Simulation summary

compound & system & theory & remark & result \\
\hline
dissociation of adsorbed Ru(cyclo[CH$_{2}$CHCHCHCHCH])(CO)$_{3}$ into Ru(CO)$_{3}$* and cyclo[CH$_{2}$CHCHCHCHCH]* on Ru(0001) & - & r2SCAN+rVV10//rev-vdW-DF2 & this method puts whole depositions too far uphill & reaction energy relative to isolated adsorbed species, without coadsorbate interactions -1.06 eV \\
W(110) with 8.0 F per nm² on its terrace & etch step *WOF3 + *F → WOF4(g) (the W is an adatom, and takes F from the terrace), 1.13 nm² cell & RPBE//r2SCAN+rVV10 & not checked against measurements & ΔE$_{rxn}$ (to separated products) 1.34 eV; ΔE$_{rxn}$ (to adsorbed products) 0.85 eV; E$_{des}$ of the gaseous product 0.49 eV \\
reaction MoF* + H* → Mo* + HF* on Mo(321) & - & optB88-vdW//rev-vdW-DF2 & this method puts whole depositions too far uphill & reaction energy relative to isolated adsorbed species, without coadsorbate interactions 1.99 eV \\
reaction CO* → C* + O* on Si-terminated C54-TiSi2(111) & - & rev-vdW-DF2 & not checked against measurements; the surface itself rearranges & reaction energy relative to isolated adsorbed species, without coadsorbate interactions -1.02 eV \\
amorphous SiO$_{2}$ with 4.1 OH/nm² & reaction O-H* + BCl3 → O-BCl2* + HCl, 1.45 nm² surface unit cell & rev-vdW-DF2//r2SCAN+rVV10 & not checked against measurements; one patch of a glass that a learned potential made; the slab has a lower form & ΔE, separated reactants → adsorbed products -0.75 eV; E(separated products) − E(separated reactants) -0.42 eV; by-product desorption energy 0.33 eV \\
reaction Ni(EtCp)* + H* → Ni* + EtCpH* on Ni/Si-terminated NiSi(111) & EtCpH: 1-ethylcyclopentadiene & r2SCAN+rVV10//rev-vdW-DF2 & this method puts whole depositions too far uphill & reaction energy relative to isolated adsorbed species, without coadsorbate interactions 0.24 eV \\
elementary step H$_{2}$O* → OH* + H* on CO-covered Rh(111) with 9.9 preadsorbed CO per nm² & 1.01 nm² surface supercell & rev-vdW-DF2 & not checked against measurements & reaction energy relative to isolated adsorbed species, without coadsorbate interactions 0.79 eV \\
reaction between surface-bound AlF and H that leaves Al and HF adsorbed on the (111) plane of iridium & - & rev-vdW-DF2 & this method puts whole depositions too far uphill & reaction energy relative to isolated adsorbed species, without coadsorbate interactions 2.42 eV \\